compound & space group & theory & enthalpy of formation [eV atom⁻¹] \\
\hline
Cu3MgCo4O12 & #204 & r2SCAN+U & -1.04 \\